Simulation summary

crystal & space group & case & method & calculated energy gap [eV] \\
\hline
V$_4$Se$_7$S & P3m1 & spins ferromagnetic & MS-PBEl & 0.0 \\